First-principles data

According to r²SCAN, YAgSSe(10-11) in No. 166 (11.2-Å-thick slab) has a mean distance to the nearest neighbour of 2.607 Å, a distance between the film's outermost nuclei of 10.81 Å and a shortest distance between two atoms of 2.491 Å. At the PBEsol level, a molybdenum atom occupying a nickel lattice site (MoNi) in Cu3Au-type MnNi3 (4.17% Mo-doped) (remark: doubtful: the average over energy may be far from the value at the Fermi level itself, and can even change the other way) shows a density of states within about 0.4 eV of the Fermi level of 1.061 states/eV per atom and a spin polarisation near the Fermi level of 12.05 %. According to HSE06, Y4SnC2Bi in No. 187 has a density of states within about 0.2 eV of the Fermi level of 0.295 states/eV per atom. At the mBEEF level, Ni6In2C(111) in No. 225 (17.3-Å-thick slab) shows a density of states within about 0.2 eV of the Fermi level of 0.588 states/eV per atom. At the PBEsol level, Sb substituting for Sn in Ag4Sn2Se5 in C2/m (1 in 6) shows a substitution energy of 0.46 eV. At the PBEsol level, HfAgCuIn(110) in No. 216 (6.9-Å-thick slab) shows a surface energy of 1.44 J/m². According to r²SCAN+SOC, Sc2Ru3Al(010) in No. 65 (13.1-Å-thick slab) has a density of states within about 0.2 eV of the Fermi level of 0.865 states/eV per atom. According to PBEsol, the (10-10) surface of CoPt in P-3m1 (6.9 Å film) (remark: doubtful: the cells may differ in a second way, such as a distortion that only some of them made, so their differences needn't come from the stated change) has a work function of 5.41 eV. According to PET-OMAD-S (machine-learned potential), CsRb4Br5 in No. 139 has a volume of 41.5 Å³ per atom. According to r²SCAN, a neutral Y-on-Sc antisite (site 2 of 2) in Y3Sc2In2N7 in R3m (42-atom cell, from the pure elements) has a defect formation energy of 0.27 eV. At the r²SCAN level, Rb2SnZn2Te4 in No. 12 shows a volume of 34.5 Å³ per atom. At the HSE06 level, ZrTi4Ir(100) in No. 12 (4.0-Å-thick slab) shows a work function of 3.79 eV. At the HSE06 level, a neutral platinum vacancy (VPt) (site 2 of 2) in Ti2MnPt2CuAl2 in No. 115 (32-site supercell) shows a density of states within about 0.4 eV of the Fermi level of 0.278 states/eV per atom. At the DD-r²SCANH level, a neutral manganese vacancy (VMn) in MnGeCl4 in No. 12 (36-site supercell) shows a theoretical widest gap near the Fermi level of 2.329 eV, a theoretical gap between filled and empty levels of 1.928 eV, a net spin moment of the cell of 23 μB and a largest spin moment on one atom of 4.606 μB. According to r²SCAN, Co3PtPd2(100) in No. 12 (16.4-Å-thick slab) has a work function of 4.59 eV. At the optB88-vdW level, a sulfur atom occupying a tellurium lattice site (STe) (site 3 of 4) in BiTe2 in No. 12 (substituted fraction x = 1/24) (remark: doubtful: the k-points may have missed a band edge, or a crossing of bands) shows a theoretical widest gap near the Fermi level of 0.485 eV and a theoretical gap between filled and empty levels of 0.485 eV.